Computed values

InSe with 40% GaSe, doped with 10^16.7 cm⁻³ Cd, grown at 650 °C with anion share 1; VASP (PBEsol with hybrid band edges) (remark: in holes, at the solubility limit); log10 of the doping limit per cm³ 16.32